First-principles data

Crystal; Space group; Case; Functional; Remark; Result; experiment
L12 Ni3Fe; -; (111)-oriented surface, 8.2 Å thick film; GGA-PBE; -; net magnetization 1.19 Bohr magnetons per atom; -
MgGeTi2O6; R3; -; r²SCAN; -; harmonic mean of the directional hole effective masses 3.263 m_0; -
TaNbAsP; Imm2; (010) surface, 6.8 Å film; GGA-PBEsol; -; electronic density of states near the Fermi level (within about 0.2 eV) 0.600 states/eV per atom; -
GaScO3; P3m1; atomically thin sheet, 1 layer thick; PBE+D3(BJ); doubtful; ionization energy 5.89 eV; -
Ni2PI; Pmn21; (100) surface, 3.5 Å film; GGA-PBE; -; electronic density of states near the Fermi level (within about 0.2 eV) 0.620 states/eV per atom; -
MoAlB MAB phase; Cmcm; neutral vacancy on the Mo sublattice, calculated in a cell of 30 atoms; r²SCAN; -; electronic density of states near the Fermi level (within about 0.4 eV) 0.294 states/eV per atom; -
chalcopyrite CuInSe2; -; (110)-oriented surface, 6.2 Å thick film; GGA-PBEsol; doubtful: it includes the strain energy of another functional's geometry; specific surface energy 0.38 J/m^2; -
MnP-type PdSi; Pnma; (010)-oriented surface, 5.2 Å thick film; r²SCAN; -; electronic density of states near the Fermi level (within about 0.2 eV) 0.386 states/eV per atom; -
In2BSb3; Imm2; (100)-oriented surface, 6.3 Å thick film; GGA-PBEsol; -; specific surface energy 0.49 J/m^2; -
Ba3Ti2O7; Fmm2; N substituting for O (site 3 of 3), 1 in 14; GGA-PBE; -; theoretical HOMO-LUMO gap 0.000 eV; -
ordered Sn0.75Ge0.25Te0.5S0.5Se; -; atomically thin sheet; PW91; doubtful: it includes the strain energy of another functional's geometry; enthalpy of mixing from the two-dimensional end members Sn3GeS4Se4 and Sn3GeTe4Se4 of the same structure type 2.926 meV/atom; -
MgSnSSe; R3m; -; MACE-MPA-0 (machine-learned potential); -; mean atomic volume 23.2 Å³ per atom; -
ilmenite KSbO3; -; (11-20)-oriented surface, 10.8 Å thick film; GGA-PBEsol; -; "mean nearest-neighbour distance 2.100 angstrom; distance between the top and bottom atomic planes of the slab 10.73 angstrom; smallest interatomic separation 1.859 angstrom"; -
ordered W0.5Mo0.5SSe; Pm; -; PET-OMat-S+D3(BJ) (machine-learned potential); -; formation energy per atom -0.80 eV atom⁻¹; -
HfO2; -; thin film exposing the (100) face, thickness ~10 Å, Se replacing the outermost O atoms; HSE06@PBE; -; E_vac − E_CBM 4.48 eV; -
ZrO2; Pca21; neutral Zr vacancy, 24-atom cell; GGA-PBEsol; -; "average outward relaxation of the first-neighbor shell around the defect 0.255 angstrom; maximum atomic displacement in the host lattice 0.919 angstrom"; -
1T-SnSe2; -; atomically thin sheet, N = 2 layers; LDA; -; E_vac − E_CBM 5.45 eV; SnSe2 (P-3m1): electron affinity 5.18 eV (n-type)
InGa2AlSb4; P3m1; -; GGA-PBE; -; "lattice parameter a 4.462 angstrom; lattice constant c 14.70 angstrom"; -
hcp Ir; P63/mmc; (11-20) surface, 4.1 Å film; MEAM (force field); -; specific surface energy 2.97 J/m^2; -
Sn2GeSeTe2; P3m1; (11-20) surface, 8.7 Å film; PET-OMat-S (machine-learned potential); -; specific surface energy 0.17 J/m^2; -
ordered Ge0.625Si0.375; R3m; B substitutional on Si (site 1 of 3), site fraction 1/12; GGA-PBEsol; doubtful; substitution energy 0.94 eV; -
W3ZrGeSi4; Cm; -; r²SCAN; -; "density 10.19 g/cm^3; mean nearest-neighbour distance 2.609 angstrom; lattice parameter a 12.78 angstrom; unit cell dimension b 4.611 angstrom; lattice constant c 4.688 angstrom; conventional-cell β 102.6 °"; -
ordered K0.5Rb0.5MnF3; Fm-3m; -; HSE06; not the ground state; net magnetization 1.00 Bohr magnetons per atom; -
FeNi2; P2/m; (001)-oriented surface, 6.0 Å thick film; r²SCAN; doubtful: it includes the strain energy of another functional's geometry; specific surface energy 2.28 J/m^2; -